* PdCsTe [C2/m]: PBEsol ΔEf -0.68 eV/atom
* AgPdY2 [P4/mmm], neutral Pd vacancy defect, periodic cell with 32 atoms: HSE06 DOS within ~0.4 eV of EF 0.600 states/eV per atom
* A15 SnV3 [Pm-3n], substitutional Rh on the Sn site, with 12.5% rhodium: r2SCAN a 4.911 Å, doped-site bond distance d_avg, averaged over the 12 nearest neighbours 2.678 Å, volume change per atom -1.445 %
* H3CdSBr3 [P1]: PBEsol+D3(BJ) computed VBM–CBM gap 2.30 eV